- BaZnAlSi2(100) surface (space group I-4m2), 6.7 Å thick film: r2SCAN meta-GGA surface energy per unit area 0.7 J m-2
- Sr5Ca2(001) surface (space group C2/m), 9.1 Å thick film: PET-OMAD-S (machine-learned potential) surface energy per unit area 0.4 J m-2
- YRhZn (space group P-62m), (10-10) surface, 12.2 Å film: MACE-MPA-0 (machine-learned potential) surface energy per unit area 1.2 J m-2
- IrRh3(100) surface (space group I4/mmm), 9.5 Å thick film: rev-vdW-DF2 (remark: doubtful: it includes the strain energy of another functional's geometry) surface energy per unit area 3.0 J m-2
- Au2Ag(100) surface (space group Pnma), 11.6 Å thick film: vdW-DF-C09 surface energy per unit area 1.6 J m-2
- InAu7Ge2 (space group I4/mmm), (100) surface, 4.3 Å film: HSE06 hybrid DFT (remark: doubtful: it includes the strain energy of another functional's geometry) surface energy per unit area 0.6 J m-2
- TiNb2N3(11-20) surface (space group P-6m2), 8.7 Å thick film: r2SCAN meta-GGA surface energy per unit area 2.9 J m-2
- Mo3Ru5(11-20) surface (space group P-6m2), 5.5 Å thick film: HISS (remark: doubtful: it includes the strain energy of another functional's geometry) surface energy per unit area 3.1 J m-2
- Zr2N2Te (space group P63/mmc), (11-20) surface, 3.7 Å film: DFT (PBEsol) surface energy per unit area 1.1 J m-2
- Cu7Al3(110) surface (space group C2/m), 3.6 Å thick film: r2SCAN meta-GGA (remark: doubtful: it includes the strain energy of another functional's geometry) surface energy per unit area 1.6 J m-2
- CsZnAs (space group P-6m2), (11-20) surface, 8.4 Å film: DFT (PBEsol) surface energy per unit area 0.4 J m-2
- RuRh2Pt(100) surface (space group I4/mmm), 9.5 Å thick film: OFR2 (remark: doubtful: it includes the strain energy of another functional's geometry) surface energy per unit area 2.8 J m-2
- VPd2(100) surface (space group Immm), 6.7 Å thick film: DFT (PBEsol) surface energy per unit area 2.4 J m-2
- Ta5W4Cu(110) surface (space group P4/mmm), 9.1 Å thick film: HSE06 hybrid DFT (remark: doubtful: it includes the strain energy of another functional's geometry) surface energy per unit area 3.0 J m-2
- ScAsTe (space group P4/nmm), (100) surface, 5.8 Å film: PET-MAD-S 1.6 (machine-learned potential) surface energy per unit area 1.0 J m-2
- Mg5In2Ga(100) surface (space group I4/mmm), 6.7 Å thick film: r2SCAN meta-GGA surface energy per unit area 0.7 J m-2
- SrZn3(100) surface (space group Pmmn), 4.3 Å thick film: HSE06 hybrid DFT (remark: doubtful: it includes the strain energy of another functional's geometry) surface energy per unit area 0.8 J m-2
- InAlTe3(010) surface (space group Cc), 19.3 Å thick film: N12-SX (remark: doubtful: it includes the strain energy of another functional's geometry) surface energy per unit area 0.3 J m-2
- VMnFeGa (space group F-43m), (110) surface, 4.0 Å film: PET-OMat-S (machine-learned potential) surface energy per unit area 2.0 J m-2
- YAgS2 (space group P-421m), (001) surface, 4.1 Å film: r2SCAN+SOC surface energy per unit area 0.4 J m-2
- V8Ru (space group I4/mmm), (110) surface, 6.3 Å film: HSE06 hybrid DFT (remark: doubtful: it includes the strain energy of another functional's geometry) surface energy per unit area 3.1 J m-2
- HfRu2Si2 (space group I4/mmm), (100) surface, 4.0 Å film: HSE06 hybrid DFT (remark: doubtful: it includes the strain energy of another functional's geometry) surface energy per unit area 2.5 J m-2
- Pd5Te(100) surface (space group Cmmm), 8.1 Å thick film: DFT (PBEsol) surface energy per unit area 1.4 J m-2
- NiAgIn2(010) surface (space group Imm2), 6.5 Å thick film: r2SCAN meta-GGA (remark: doubtful: the cell's symmetry or starting geometry may have kept it from a lower structure) surface energy per unit area 0.9 J m-2
- LaZn5Ga2 (space group Immm), (100) surface, 10.1 Å film: r2SCAN+D3(BJ)-ATM surface energy per unit area 1.3 J m-2
- Hg2SiS4 (space group I-42m), (101) surface, 15.1 Å film: rMS-RPBEl (remark: doubtful: it includes the strain energy of another functional's geometry) surface energy per unit area 0.0 J m-2
- NaLiO2 (space group P63/mmc), (11-20) surface, 4.9 Å film: HSE06 hybrid DFT surface energy per unit area 0.8 J m-2
- HfAuAg(110) surface (space group P4/mmm), 9.9 Å thick film: HSE06 hybrid DFT (remark: doubtful: it includes the strain energy of another functional's geometry) surface energy per unit area 1.3 J m-2
- BaZn2 (space group Imma), (110) surface, 8.4 Å film: AM05 (remark: doubtful: it includes the strain energy of another functional's geometry) surface energy per unit area 1.0 J m-2
- MgS2(11-20) surface (space group R-3m), 3.9 Å thick film: r2SCAN+D4 (remark: doubtful: it includes the strain energy of another functional's geometry) surface energy per unit area 0.6 J m-2
- BaInAlTe4 (space group P4/nbm), (100) surface, 12.8 Å film: DFT (PBEsol) surface energy per unit area 0.2 J m-2
- V3B2(101) surface (space group P4/mbm), 9.2 Å thick film: PET-MAD-S 1.6 (machine-learned potential) surface energy per unit area 4.1 J m-2